Calculated properties

| crystal | symmetry | system | theory | remark | result |
|---|---|---|---|---|---|
| alpha-Al<sub>2</sub>O<sub>3</sub> | - | native Al interstitial, charge 0, spin 1/2, about C3 symmetry, nucleus: O with 4 Al at 1.83 to 2.02 Å, 3.67 Å from the atom with the most spin, mean of 3 alike | PBEsol on HSE06 geometries | the state is in doubt | isotropic part of the ¹⁷O hyperfine tensor -6.35 MHz; b(¹⁷O) in A∥ = a + 2b -0.41 MHz; ¹⁷O quadrupolar coupling constant C<sub>Q</sub> 1.89 MHz; spin-up minus spin-down electron count in the atom's Voronoi cell 0.003 electrons |
| beta-Ga2O3 | C2/m | Cu on Ga's site, charge +1, spin 3/2, on the Ga site with 6 O at a mean 2.00 Å, about Cs symmetry, nucleus: O with 3 Ga at 1.88 to 2.10 Å and 1 Cu at 1.94 Å, 1.94 Å from the atom with the most spin | HSE06 | - | isotropic part of the ¹⁷O hyperfine tensor -19.7 MHz; b(¹⁷O) in A∥ = a + 2b -11.8 MHz; ¹⁷O quadrupolar coupling constant C<sub>Q</sub> 2.91 MHz; quadrupole asymmetry parameter 0.79; spin-up minus spin-down electron count in the atom's Voronoi cell 0.199 electrons; spin-up minus spin-down s occupation in the atom's PAW sphere 0.008 electrons |
| antipolar orthorhombic (Pbca) HfO<sub>2</sub> doped with 3.12 cat.% Ba, charge-compensated by oxygen vacancies on 1.56% of the O sites | - | lattice-matched to the polar phase's (001) plane under +1% biaxial strain, own minimum-energy orientation, cation disorder from a single Hf<sub>31</sub>BaO<sub>63</sub> SQS | r2SCAN | not checked against measurements | total energy difference with respect to the Pca2_1 ferroelectric film -20.9 meV per formula unit |
| otherwise chlorine-terminated Si(001) 2x1 surface with rebonded SB-type steps | - | reaction H* + H* → H2(g) (recombinative desorption) at two neighbouring rebonded atoms at a step's foot (Ge-H and Ge-H), 4.73 nm² simulation cell | rev-vdW-DF2//r²SCAN+rVV10 | r2SCAN+rVV10 missed its lab check on barriers; a state with two lone dangling bonds may have a lower, spin-polarized form | activation energy E<sub>a</sub> 1.32 eV; max(E<sub>j</sub> − E<sub>i</sub>) over all states i and later states j of the reaction path, including the desorbed state 1.51 eV |
| Hf<sub>2</sub>Si<sub>2</sub>O<sub>5</sub>N<sub>2</sub> in the amorphous state | - | reaction Si-O + HF → Si-F + H-O of one molecule with one Si-O bond, at one 1.64 Å bond picked for a low transition state and for a low product, with the attacked Si bonded to 3 O and 1 N, and the leaving O to 1 Si and 2 Hf at angles of 90° and 138° to the bond | r²SCAN+rVV10 | a learned potential made the glass | ZPE(pre-reaction complex) − ZPE(free molecule) − ZPE(empty glass) 0.06 eV |
| baddeleyite-type HfO<sub>2</sub> | - | Sn replacing Hf, charge -1, spin 1/2, about C1 symmetry, nucleus: O with 3 Hf at 2.11 to 2.18 Å, 2.51 Å from the atom with the most spin | DD-PBE0 on HSE06 geometries | this charge is never the stable one | isotropic part of the ¹⁷O hyperfine tensor -35.8 MHz; b(¹⁷O) in A∥ = a + 2b -6.38 MHz; ¹⁷O quadrupolar coupling constant C<sub>Q</sub> 1.12 MHz; spin-up minus spin-down electron count in the atom's Voronoi cell 0.051 electrons |
| CH<sub>3</sub>CH<sub>2</sub>CH<sub>2</sub>(a) → CH<sub>3</sub>CHCH<sub>2</sub>(a) + H(a) on the Si-terminated (112) face of the tetragonal polymorph of MoSi<sub>2</sub> | - | - | r²SCAN+rVV10//rev-vdW-DF2 | the same calculation in rev-vdW-DF2 missed its lab check; the barrier may be too low, as DFT didn't follow the whole path | E<sub>a</sub> from the adsorbed reactant 1.86 eV |
| amorphous SiO<sub>2</sub> film surface with an areal OH density of 4.1/nm² | - | reaction O-[C3H9Si]* + Ta(NMe2)5 → O-Ta(NMe2)4* + [C3H9Si]NMe2 (Ta(NMe2)5 = pentakis(dimethylamido)tantalum) at a full inhibitor layer of (dimethylamino)trimethylsilane (bound by SiMe3(NMe2) + H* → SiC3H9* + C2H7N; 2.8 per nm²), less one molecule per cell,, 1.45 nm² periodic slab model | HSE06-D3(BJ)//r²SCAN+rVV10 | not checked against measurements; a higher saddle may lie on the way; one patch of a glass that a learned potential made; the slab has a lower form | saddle-point energy relative to the isolated reactants 2.33 eV; E<sub>TS</sub> − E<sub>IS</sub>, with the adsorbed state as initial state (IS) 3.12 eV |
| the reaction BH2OC(CH3)(CHC(CH3)(O))* → BHOC(CH3)(CHC(CH3)(O))* + H* on Cu(111) | - | - | harmonic transition-state theory on rev-vdW-DF2 | this method missed its lab check on barriers | decadic logarithm of the forward rate coefficient in s⁻¹ at 200 °C 7.8; decadic logarithm of the forward rate coefficient in s⁻¹ at 300 °C 8.7; decadic logarithm of the forward rate coefficient in s⁻¹ at 400 °C 9.4; log10 of the reverse reaction rate per site in s⁻¹ at unit coverages and 300 °C 10.2; log10 of the reaction probability per gas-surface collision at 300 °C -7.2 |
| the gas-phase reaction GeBr4 + H2O → GeBr3(OH) + HBr | - | - | transition-state theory on ωB97M-V//PBE0-D3(BJ) | not checked against measurements; the barrier from the reactants' complex may be much higher | log10 of the pseudo-first-order rate coefficient (s⁻¹) at 200 °C under 100 Pa of the co-reactant -7.8; log10 of the pseudo-first-order rate coefficient (s⁻¹) at 300 °C under 100 Pa of the co-reactant -5.9; log10 of the pseudo-first-order rate coefficient (s⁻¹) at 400 °C under 100 Pa of the co-reactant -4.5 |
| the reaction Co(acac)3(g) + SiH3N(CH3)2(g) → CoSi(s) + 2 CH2CCHCCH(g) + HCN(g) + 6 CO(g) + 21/2 H2(g) | - | acac: acetylacetonate | rev-vdW-DF2 | this method missed its lab check, putting depositions too far uphill | reaction energy (electronic) 19.47 eV; reaction Gibbs energy at 200 °C with all gaseous species at partial pressures of 1 bar 4.64 eV; reaction Gibbs energy at 300 °C with all gaseous species at partial pressures of 1 bar 2.11 eV; reaction Gibbs energy at 400 °C with all gaseous species at partial pressures of 1 bar -0.43 eV |
| CoSi2 | Fm-3m | free-standing 0.38 nm thick (110) film, 2 atomic layers | RPBE on rescaled r²SCAN geometries | not checked against measurements | E − E<sub>bulk</sub> per atom at 0 K 0.602 eV/atom; effective surface energy γ<sub>eff</sub> at 0 K (excess energy per nominal area) 1.41 J/m² |
| polar orthorhombic (Pca21) ZrO2 with Ti on 6.25% of the cation sites | - | (001) film at -1% biaxial strain, one quasi-random Zr30Ti2O64 cell, lowest unconstrained path found for polarization reversal in 32 formula units | r²SCAN+rVV10 | - | V<sub>TS</sub> per cation 33.10 Å3; computed band gap (at the transition state) 3.48 eV |
| dissociative electron ionisation of an isolated BCl<sub>2</sub>(NH<sub>2</sub>) molecule into BCl<sub>2</sub>⁺, neutral NH<sub>2</sub> and 2 outgoing electrons | - | - | ωB97M-V//ωB97X-D3(BJ) | not checked against measurements | 0 K thermochemical limit for the reaction 13.07 eV |
| gaseous WCl5(OH) | - | name: pentachloro(hydroxo)tungsten | ωB97X-D3(BJ) | - | zero-point vibrational energy 0.556 eV; lowest harmonic vibrational frequency 82 cm^-1; highest harmonic vibrational frequency 3874 cm^-1 |
| the gas-phase dissociative electron attachment e⁻ + SiHFCl2 → SiFCl2⁻ + H | - | - | PBE0-D3(BJ)//ωB97X-D3(BJ) | not checked against measurements | 0 K thermochemical limit for the reaction 1.12 eV |
| the gas-phase dissociation SiH2Me2 → SiH2Me + CH3 | - | - | r²SCAN-D4//ωB97X-D3(BJ) | not checked against measurements | energy required to break the bond at T = 0 K 3.52 eV |
| Si(OH)<sub>3</sub>-N(SiH<sub>3</sub>)<sub>2</sub> + N(CH<sub>3</sub>)<sub>4</sub>⁺/OH⁻ reaction in water (Si–N cleavage, silicon nitride cluster model) | - | associative mechanism, 3 additional explicit waters, preformed etchant complex at 1 mol/L | ωB97M-V/SMD//B3LYP-D4 | this method missed its lab check | reactant-complex free energy at 25 °C, referenced to the free reactants -20.9 kJ mol⁻¹; G(TS1) − G(separated reactants) for Si–O formation at 25 °C 33.3 kJ mol⁻¹; free energy of the adduct intermediate relative to the isolated reactants at 25 °C 0.0 kJ mol⁻¹; ΔG‡ of the second TS (Si–N scission with H transfer, 25 °C) measured from the separated reactants 40.8 kJ mol⁻¹; Gibbs free energy change from the separated reactants to the product complex at 25 °C -47.1 kJ mol⁻¹ |
| reaction Ir(hfac)* → Ir* + hfac* on Ir(111) | - | hfac: hexafluoroacetylacetonate | harmonic transition-state theory on r²SCAN+rVV10//rev-vdW-DF2 | the same calculation in rev-vdW-DF2 missed its lab check on barriers; the barrier may be too low, as DFT didn't follow the whole path; DFT didn't follow the whole path | decadic logarithm of the forward rate coefficient in s⁻¹ at 200 °C 0.2; decadic logarithm of the forward rate coefficient in s⁻¹ at 300 °C 2.4; decadic logarithm of the forward rate coefficient in s⁻¹ at 400 °C 4.0; log10 of the reverse reaction rate per site in s⁻¹ at unit coverages and 300 °C 4.8 |
| the reaction SiCH3* → CH3* + Si* on Si-terminated TaSi2(10-12) | - | - | rev-vdW-DF2 | - | C–Si distance in the transition state, breaking bond 2.27 Å; magnitude of the imaginary vibrational wavenumber at the saddle point, slab kept rigid 294 cm^-1; Q<sub>ads</sub>^TS (Bader, net) -0.44 e; ZPE(TS) − ZPE(reactant state) -0.04 eV |
| Si(100)-(2×1), with one H on each dimer atom, after adsorbing 3.4 HCl per nm² | - | 1.18 nm² cell | rev-vdW-DF2//r²SCAN+rVV10 | a rebuilt layer, which a real surface needn't reach; r2SCAN+rVV10 missed its lab check on level shifts | shift of the vacuum level from the unmodified surface, relative to the potential deep in the slab 0.49 eV |
| amorphous In-Ga-Zn oxide (In:Ga:Zn = 3:1:2) | - | Ga atom (bonded to 4 O and 1 H; to 5 O without the defect; 2.16 Å from the defect) at interstitial H (charge -1; as H on metal; nearest metals In at 1.8 Å, Ga at 2.2 Å, Zn at 2.3 Å, In at 3.1 Å and In at 3.3 Å) | r2SCAN | such values missed their lab check; a learned potential made the glass; usually not the lowest form at this charge | C_Q (e²qQ/h) of ⁷¹Ga 19.6 MHz; η (EFG) 0.57 |
| HfF<sub>4</sub>(100) | - | reaction Hf(CO)2* + 4 F* → Hf vacancy + HfF4(CO)2(g) at a top Hf atom (originally bonded to 6 F), in-plane supercell area: 1.52 nm2 | HSE06-D3(BJ)//r²SCAN+rVV10 | not checked against measurements | desorption energy of the etching product 3.37 eV |
| wurtzite AlN with In on 33.3% of the cation sites | - | (0001) film at -3% biaxial strain, one quasi-random Al32In16N48 cell, lowest unconstrained path found for polarization reversal in 48 formula units | r²SCAN+rVV10 | not checked against measurements | ferroelectric switching barrier 101.0 meV per formula unit |
| reaction MoCp2Cl* + Al(CH3)3Cl* → Mo(CH3)Cp2Cl* + Al(CH3)2Cl* on Mo(110) | - | - | harmonic transition-state theory on r²SCAN+rVV10//rev-vdW-DF2 | the same calculation in rev-vdW-DF2 missed its lab check on barriers; close to its periodic image, so may depend on the cell's size; the barrier may be far too high, as the path may not begin at the reactant's lowest pose; only an estimate, as no saddle converged | log10 of the reverse reaction rate per site in s⁻¹ at unit coverages and 300 °C -16.3 |
| Pt(111) (clean surface) | - | reaction MoCl5 → MoCl4* + Cl* at a full inhibitor layer of (dimethylamino)trimethylsilane (bound by SiMe3(NMe2) → SiC5H14N* + ½ H2; 1.8 per nm²), 1.67 nm² periodic slab model | r²SCAN+rVV10 | an unconfirmed saddle; the inhibitors move aside, over an unknown barrier | transition-state Bader charge of the reacting Mo atom 1.71 e; transition-state Bader charge of the reacting Cl atom -0.41 e |
| 2H-AlN | - | Zn replacing Al | DD-RSH-CAM | - | nearest-neighbour Zn–N distance, charge state +1 1.91 Å; magnitude of the Zn displacement from its lattice site for defect charge +1 0.14 Å; nearest-neighbour Zn–N distance, charge state 0 1.97 Å; magnitude of the Zn displacement from its lattice site for defect charge 0 0.18 Å; nearest-neighbour Zn–N distance, charge state -1 2.03 Å; magnitude of the Zn displacement from its lattice site for defect charge -1 0.02 Å |
| Σ9 (111)/(-1-15)[1-10] asymmetric tilt grain boundary in L12 Al3Sc | - | - | PBEsol | not checked against measurements | σ<sub>GB</sub> (grain boundary energy) 0.834 J/m² |
| bare Ru(0001) | - | reaction APTES → C9H22NO3Si* + H* (by C-H scission; APTES = (3-aminopropyl)triethoxysilane), 1.01 nm² cell | rev-vdW-DF2//r²SCAN+rVV10 | not checked against measurements | ΔE<sub>r</sub> for forming the adsorbed products from the non-interacting reactants, with the surface annealed -2.68 eV |
| O(ads) on Rh(111) precovered with C5H5 at 1.3 groups/nm² | - | periodic surface cell of 1.57 square nanometres | rev-vdW-DF2 | this method missed its lab check on clean surfaces | formation energy w.r.t. H<sub>2</sub>O(g) + H<sub>2</sub>(g) 0.21 eV |
| one Cu atom on free-standing monolayer 1T-HfSe2 with one Se vacancy in the upper face | - | - | r²SCAN+rVV10 | not checked against measurements | E<sub>a</sub> for penetration of the sheet from above, from the landing site 0.99 eV; through-sheet diffusion barrier from below, starting at the landing site 0.48 eV |
| Σ51 (551)[1-10] symmetric tilt grain boundary in CsCl-type RuAl | - | - | PBEsol | not checked against measurements; the work of separation may be too high; may not be converged; may depend on the cell's size | work of separation per unit area 3.88 J/m² |